Be4TeSe3 [Pmn2_1], carriers: holes by hybrid DFT (HSE06) -> hole mass mh along the lowest-mass direction with the HSE06 hybrid functional 0.34 m0, HSE06 hole effective mass along the heaviest direction 1.10 m0, assured hole density-of-states effective mass (HSE06) 0.51 m0, valence-band Nv*K* at the HSE06 level 1.0, assured HSE06 complexity factor for holes 1.0, HSE06 minimum direct VB1–VB2 splitting near the VBM 0.12 eV
MgZn2Be3Te6 [I-42d], carriers: holes by hybrid DFT (HSE06) -> hole mass mh along the lowest-mass direction with the HSE06 hybrid functional 0.48 m0, HSE06 hole effective mass along the heaviest direction 0.48 m0, assured hole density-of-states effective mass (HSE06) 0.75 m0, valence-band Nv*K* at the HSE06 level 2.0, assured HSE06 complexity factor for holes 2.0, HSE06 minimum direct VB1–VB2 splitting near the VBM 0.00 eV
BeCd2Se3 [Cmc2_1], carriers: holes by hybrid DFT (HSE06) -> hole mass mh along the lowest-mass direction with the HSE06 hybrid functional 0.51 m0, HSE06 hole effective mass along the heaviest direction 1.25 m0, assured hole density-of-states effective mass (HSE06) 0.67 m0, valence-band Nv*K* at the HSE06 level 0.9, assured HSE06 complexity factor for holes 0.9, HSE06 minimum direct VB1–VB2 splitting near the VBM 0.04 eV
MgCdTe2 [Pna21], carriers: holes by hybrid DFT (HSE06) -> hole mass mh along the lowest-mass direction with the HSE06 hybrid functional 0.78 m0, HSE06 hole effective mass along the heaviest direction 1.00 m0, assured hole density-of-states effective mass (HSE06) 0.85 m0, valence-band Nv*K* at the HSE06 level 1.0, assured HSE06 complexity factor for holes 1.0, HSE06 minimum direct VB1–VB2 splitting near the VBM 0.03 eV
Ga3AlN4 [P21/m], carriers: holes by hybrid DFT (HSE06) -> hole mass mh along the lowest-mass direction with the HSE06 hybrid functional 0.30 m0, assured hole density-of-states effective mass (HSE06) 1.72 m0, valence-band Nv*K* at the HSE06 level 3.4, assured HSE06 complexity factor for holes 3.4, HSE06 minimum direct VB1–VB2 splitting near the VBM 0.32 eV
BaIr2S4 [P21/m], carriers: holes by hybrid DFT (HSE06) -> hole mass mh along the lowest-mass direction with the HSE06 hybrid functional 0.86 m0, HSE06 hole effective mass along the heaviest direction 1.85 m0, assured hole density-of-states effective mass (HSE06) 3.55 m0, valence-band Nv*K* at the HSE06 level 7.2, assured HSE06 complexity factor for holes 5.9, HSE06 minimum direct VB1–VB2 splitting near the VBM 0.00 eV
RbLiSe [P4/nmm], carriers: holes by hybrid DFT (HSE06) -> hole mass mh along the lowest-mass direction with the HSE06 hybrid functional 0.74 m0, HSE06 hole effective mass along the heaviest direction 6.54 m0, density of states effective mass of holes calculated with the HSE06 hybrid functional 1.29 m0, assured hole density-of-states effective mass (HSE06) 1.29 m0, valence-band Nv*K* at the HSE06 level 1.4, assured HSE06 complexity factor for holes 1.4
BeCd2Te3 [Cmc2_1], carriers: holes by hybrid DFT (HSE06) -> hole mass mh along the lowest-mass direction with the HSE06 hybrid functional 0.33 m0, HSE06 hole effective mass along the heaviest direction 0.96 m0, assured hole density-of-states effective mass (HSE06) 0.44 m0, valence-band Nv*K* at the HSE06 level 0.9, assured HSE06 complexity factor for holes 0.9, HSE06 minimum direct VB1–VB2 splitting near the VBM 0.06 eV